theta-Al2O3, C_i diffusion, path: the lowest for long-range travel along one line, charge -2 by r²SCAN (remark: not checked against measurements) => lowest principal component of the activation elastic dipole tensor, transition state minus the orientation average of the ground state (positive if the crystal expands) -12.5 eV, intermediate principal value of the saddle-point elastic dipole tensor relative to the orientation-averaged ground state (positive = expansive) -2.0 eV, maximum eigenvalue of the elastic dipole difference P_saddle − ⟨P_gs⟩, with ⟨ ⟩ the average over orientations (positive = expansive) 3.0 eV
hydroxylated monoclinic ZrO2(-111) carrying 2.3 on-top (terminal) OH, 2.3 bridging OH and 2.3 H2O per square nanometre, etch step *Zr + *OH + HCl(g) + H2O(g) → *Zr-Cl + H2O(g) + H2O(g) (HCl turning OH into H2O, with H2O as the proton's relay), 1.33 nm² surface cell by rev-vdW-DF2//r²SCAN+rVV10 (remark: not checked against measurements) => simultaneous adsorption energy of both reactant molecules (below zero when bound) -1.25 eV, ΔE_rxn with reactants and products at infinite separation -0.37 eV, ΔE_r for the most favorable site identified (isolated reactants → isolated products) -0.44 eV, energy of reaction from infinitely separated reactants to surface-bound products prior to desorption -1.84 eV, combined desorption energy of the two volatile products 1.47 eV
clean anatase TiO2(101), surface Ti atom (bonded to 5 O, and to O of the adsorbate; 0.8 Å below the adsorbate-free surface's top heavy atom) beside adsorbed atomic O, adsorbed at an areal density of 0.86/nm² by r²SCAN ΔSCF on r²SCAN+rVV10 geometries (remark: its calibration, in a metal, may not carry over; less sure for a transition metal in a compound) => Ti 2p3/2 BE (vs. E_vac of the adsorbate-free surface, one-point calibration to experiment) 463.25 eV
gaseous MgH(NEt2), name: (diethylamido)hydridomagnesium by binary-encounter-Bethe (BEB) theory on G0W0 levels//ωB97X-D3(BJ) (remark: not checked against measurements) => Maxwell-averaged electron ionisation rate coefficient ⟨σv⟩ at T_e = 2 eV 8.2e-16 m³/s, Maxwell-averaged electron ionisation rate coefficient ⟨σv⟩ at T_e = 3 eV 5.2e-15 m³/s, Maxwell-averaged electron ionisation rate coefficient ⟨σv⟩ at T_e = 5 eV 2.9e-14 m³/s, Maxwell-averaged electron ionisation rate coefficient ⟨σv⟩ at T_e = 10 eV 1.4e-13 m³/s
W on Ga's site with added H near the interface of amorphous Al2O3 on β-Ga2O3(-201), interface 1, 0.3 Å deep in β-Ga2O3 by HSE06 (remark: one site in one model; its depth differs with its charge) => M_tot (spin) for charge state -3 1 μ_B, maximum Hirshfeld spin moment on a single atom (W), charge state -3 0.84 μ_B
an α-In2Se3-type monolayer of Ga2S2Se (S-Ga-Se-Ga-S from the bottom), uniform polarization reversal at fixed lattice, starting with the fourfold metal below and sixfold above, s is the path length over all atoms by r²SCAN+rVV10 (remark: not checked against measurements) => Δz of the middle anion above the metals' average at s = 2.11 Å 0.00 Å
α-cristobalite SiO2(101) with 4.9 OCH3 per nm², Cl atom (bonded to C of the surface) of reacted AlCl3 (split into AlCl2 (on O) and CH3Cl (with CH3 from the slab, with no bond to the surface)), coverage 0.61 per nm² by HSE06 ΔSCF on r²SCAN+rVV10 geometries (remark: not checked against measurements; other products may be lower) => chemical shift ΔE_b of the chlorine 2p3/2 binding energy relative to chlorine bonded to aluminum in AlCl3 vapour -2.10 eV
amorphous indium gallium zinc oxide with an atomic ratio of In:Ga:Zn = 1:2:1, Ga atom (neighbours O at 1.84, 1.85 and 1.91 Å; H at 1.64 Å; nearest metal Zn at 2.71 Å; 1.64 Å from the defect) at an O vacancy holding one H (charge +1; as H on metal; the missing O was bonded to 2 In and 1 Ga; nearest metals Ga at 1.9 Å, In at 2.3 Å, In at 2.3 Å, Zn at 3.0 Å and In at 3.7 Å) by r²SCAN (remark: such values missed their lab check; a learned potential made the glass) => ⁷¹Ga quadrupolar coupling constant C_Q 15.8 MHz, quadrupole asymmetry parameter η 0.54
regular O atom (as a self-trapping site) near the interface of amorphous HfO2 on amorphous In3GaZn2O8, within a-In3GaZn2O8, 4.3 Å beyond interface 2, first shell of 3 In by r²SCAN (remark: one site in one model; shallow levels aren't counted) => only stable charge state within the gap of amorphous In3GaZn2O8 0.00 e
LaCl3 in its bulk form (P63/m), etch reaction LaCl3(s) + 3 HNMe2(g) → La(NMe2)3(g) + 3 HCl(g) by ωB97M-V//r²SCAN+rVV10 (remark: only r2SCAN+rVV10 has a lab check's verdict) => ΔE_overall per atom removed 8.30 eV
CO⁺ + CoF(CO)2 + 2e⁻ fragmentation channel of gas-phase CoF(CO)3 under electron impact by CCSD(T)//ωB97X-D3(BJ) (remark: not checked against measurements; some of this molecule's thresholds have a large triples correction; a ground state's spin is unsure) => thermochemical threshold at 0 K 15.01 eV
Si(100)-(2×1), with one H on each dimer atom, reaction Si-H* + SiH3(NMe2) → Si-SiH3* + HNMe2 (ligand exchange on a hydrogen-ended surface), 1.18 nm² cell by HSE06-D3(BJ)//r²SCAN+rVV10 (remark: its k-points omit Γ, so the gap may be too wide) => vacuum-referenced LUMO level of the slab after the step and desorption of any gaseous product -3.39 eV
reaction 1/2 [Cu(Me-amd)]2(g) + 1/2 chd(g) → Cu(s) + HMe-amd(g) + 1/2 C6H6(g), HMe-amd: N,N'-dimethylacetamidine, Me-amd: N,N'-dimethylacetamidinate, chd: 1,3-cyclohexadiene by CCSD(T) with measured sublimation enthalpies => enthalpy change of the reaction at 298 K -0.29 eV
reactant complex of the gas-phase abstraction Mo((CH3)3CN)2Cl2 + OH → Mo(CH3C(CH2)(CH3)N)((CH3)3CN)Cl2 + H2O, spin multiplicity 2 by PBE0-D3(BJ)//ωB97X-D3(BJ) (remark: not checked against measurements) => enthalpy at 298 K with respect to the infinitely separated reactants -125.1 kJ/mol
cubic In2O3, Re incorporated on the In sublattice, indium site having 6 oxygen neighbours, mean distance 2.18 Å, excess of spin-up over spin-down worth 2 μB at charge +2 and 3 μB at charge +1, charge +2 relaxed to a metastable form by DD-r²SCAN => ε(+2/+1) − E_v 2.11 eV, E_c − ε(+2/+1) 1.41 eV
wurtzite GaN (P63mc), Li on Ga's site next to P on N's site, charge +1, spin 1/2, about C1 symmetry, nucleus: Ga with 4 N at 1.92 to 2.00 Å, 3.03 Å from the atom with the most spin by PBEsol on HSE06 geometries (remark: this charge is never the stable one; the isotropic part lacks core polarization) => Fermi contact term for ⁶⁹Ga 12.5 MHz, Ga-69 dipolar hyperfine constant A_dip (A∥ = A_iso + 2A_dip) 1.20 MHz
ordered AlSb0.125As0.875 (F-43m), Si incorporated on the Al sublattice, site 16e of an ordered alloy, neighbours 3×As and 1×Sb, ⟨d⟩ = 2.49 Å, all Δμ = 0 (elemental references) by rev-vdW-DF2 with HSE06 band edges (remark: not checked against measurements) => midgap formation energy 0.97 eV, preferred defect charge q with the electron chemical potential at mid-gap 1 e
6-atom zinc cluster supported on monolayer HfS2 in the 1T phase, most favorable adsorption geometry found, cluster unreacted with the surface by HSE06+D3(BJ)//r²SCAN+rVV10 (remark: the same calculation in r2SCAN+rVV10 missed its lab check; a larger cell may hold a lower, longer shape; the program warned about an electronic state) => energy gain per atom on clustering of isolated adatoms (positive if clustering is favourable) 0.37 eV, per-atom atomization energy of the supported cluster, to free atoms and the bare surface 0.74 eV, energy required to break up into separate 4- and 2-atom clusters on the surface 1.03 eV
amorphous InZnO_x (In/Zn = 1/1), Zn atom (neighbours O at 1.96, 2.01 and 2.02 Å; H at 1.61 Å; nearest metal Zn at 2.78 Å; 1.61 Å from the defect) at an O vacancy holding one H (charge 0; as H on metal; the missing O was bonded to 1 In and 2 Zn; nearest metals Zn at 1.8 Å, Zn at 1.9 Å, In at 2.7 Å, Zn at 3.2 Å and Zn at 3.7 Å) by LAK on r²SCAN geometries (remark: a learned potential made the glass; this form is never the stable one in HSE06) => s-orbital spin population in the atom's PAW sphere 0.003 electrons, spin-up minus spin-down p occupancy of the atom's PAW sphere 0.003 electrons, d-projected spin population within the atomic PAW sphere 0.002 electrons
Ar segregant at the Σ3 (112)[1-10] STGB in bcc Mo, A = 0.73 nm² per solute by r²SCAN (remark: not checked against measurements) => surface segregation energy from a substitutional site in bulk Mo, solute at its most stable site on either fracture surface (negative if bound) -8.57 eV
amorphous Ga-Zn oxide (Ga:Zn = 5:1), H atom (neighbours Ga at 1.54 Å (which has 3 O), Zn at 2.23 Å (4 O); nearest O at 2.63 and 2.66 Å) at an O vacancy holding one H (charge 0; as H on metal; the missing O was bonded to 2 Ga and 1 Zn; nearest metals Ga at 1.6 Å, Zn at 2.1 Å, Ga at 2.8 Å, Ga at 3.1 Å and Ga at 3.2 Å) by r²SCAN (remark: a learned potential made the glass; this form is never the stable one in HSE06) => s-orbital spin population in the atom's PAW sphere 0.002 electrons
a-InGaZnO4 at a low density of 5.53 g/cm³, O atom (neighbours Ga at 1.80 Å (which has 4 O), Ga at 1.83 Å (4 O), In at 2.17 Å (6 O)), pristine structure from quench run 7, 1 eV line broadening, absolute energy scale set by the measured peak of ZnO by LAK with a full core hole on r²SCAN geometries (remark: not checked against measurements; a learned potential made the glass) => O K-edge XAS cross section at the maximum of the sole peak 1.25 Mb
dissociation of [Mg(C5H7O2)(H2O)4]⁺ into [Mg(C5H7O2)(OH)(H2O)3] and H⁺ in aqueous solution, ligand, in any protonation state: acetylacetonate by r²SCAN-D4/SMD//B3LYP-D4 with no outer waters and a literature proton hydration energy (remark: the same calculation in ωB97M-V/SMD missed its lab check; the method's mean absolute error on like measurements is 4.0 log units) => pKa (25 °C) 14.1
zinc-blende GaAs (F-43m), N on As's site next to interstitial H, net spin 1 μB at charge 0 and 0 μB at charge -1, in a metastable form at charge -1 by r²SCAN (remark: one charge would lose its carrier to a band; such energies were too low in their lab check) => vertical excitation energy from the defect level to the CBM, initial charge state -1 0.14 eV, vertical emission energy for radiative hole capture at charge state -1 0.82 eV
4H-SiC, Al-Al pair (Al_Si–Al_Si), 4H polytype, charge -1, spin 1/2, on the hexagonal site of Si and the hexagonal site of Si, about Cs symmetry, nucleus: Al with 4 C at 1.96 to 2.01 Å, part of the defect, 2.0 Å from the atom with the most spin, mean of 2 alike by DD-PBE0 on HSE06 geometries (remark: the isotropic part lacks core polarization) => ²⁷Al isotropic hyperfine coupling constant -27.0 MHz, b(²⁷Al) = (A_∥ − A_iso)/2 8.39 MHz
W replacing Al at the coincidence interface between NiAl(110) and Ru(0001), substituting on the most compressed Al site, solute coverage 1 atom/0.93 nm², coincidence of 8:15 surface cells, twist angle 30°, in-plane strain in Ru of -0.2% and -2.2% by r²SCAN (remark: not checked against measurements; an idealized interface, with no sites tried inside the Ru) => energy change on moving the solute from a substitutional site in bulk NiAl to the segregation site -0.14 eV
wurtzite BeO, F-F pair (F_O–F_O), minimum-energy configuration at every charge state by HSE06 (remark: the pair may not be bound; not checked against measurements) => relaxation volume at charge +2, Fermi level at the top of the valence band 5.4 Å3, relaxation volume of the defect with charge +2, electron chemical potential at the CBM 21.4 Å3, ∂E^f/∂ε_biax, (001) plane, tensile ε > 0, q = +2, E_F = VBM -13 meV/%, lowest slope of formation energy vs. tensile strain among defect orientations, uniaxial stress along [100], charge +2, Fermi level at the valence band maximum -6 meV/%, maximum strain derivative of the defect formation energy over orientations, uniaxial tension along [100], charge state +2, Fermi level at the VBM -2 meV/%
hexagonal La2O3, C incorporated on the O sublattice, N↑ − N↓ equivalent to 1 μB at q = +1 and 2 μB at q = 0, higher-lying local minimum at q = +1 by r²SCAN (remark: one charge is never the lowest (negative U); a lower electronic state was found; the host also self-traps holes; such values missed their lab check) => FWHM at 0 K of the luminescence from hole capture by a centre of charge 0 0.39 eV
gas-phase ligand-exchange reaction Sn(N(CH3)2)4 + Al(CH3)3 → Sn(N(CH3)2)3(CH3) + Al(N(CH3)2)(CH3)2 by ωB97X-D3(BJ) => activation entropy at 298 K and 1 bar relative to the separated reactants on the singlet surface -212.9 J/(mol K), vibrational zero-point component of Δ‡H on the singlet PES referenced to the separated reactants 13.0 kJ/mol
Zn solute at the Rh Σ5(310)[001] STGB (fcc), Rh-site substitution, solute areal density 4.38 nm⁻² by LAK + Landauer transport (remark: the same calculation in r2SCAN missed its lab check on pure metals' clean boundaries; may not be converged) => RA_doped − RA_clean 0.161 fΩ m², specific resistance 0.663 fΩ m², average reflection probability R 61.2 %, conductance per area from the Landauer formula 0.9232 ×10¹⁵ S/m²
wurtzite AlN (P63mc), Y on Al's site next to a vacancy of N, charge +3 by r²SCAN => mean Bader charge per atom for 3 N atoms lying 2.6 Å from the defect center -2.23 e, mean Bader charge per atom for 2 Al atoms lying 2.8 Å from the defect center 2.30 e, atoms-in-molecules (AIM) charge of one nitrogen atom 2.8 Å from the defect's center -2.39 e, atoms-in-molecules (AIM) charge of one aluminum atom 3.0 Å from the defect's center 2.37 e, mean Bader charge per atom for 4 N atoms lying 3.2 Å from the defect center -2.39 e, mean Bader charge per atom for 2 Al atoms lying 3.3 Å from the defect center 2.40 e
clean Co(0001), N atom (in C2H6N; bonded to 2 C, and to 2 Co of the surface) of the adsorbed product of the step Ti(NMe2)4 → Ti(NMe2)3* + NMe2*, adsorbed at an areal density of 1.19/nm² by r²SCAN ΔSCF on r²SCAN+rVV10 geometries (remark: its lab check passed, but had no case like this; the product may have lower forms) => N 1s core-level binding energy (CLBE, Fermi-level reference, aligned to one measured peak) 397.97 eV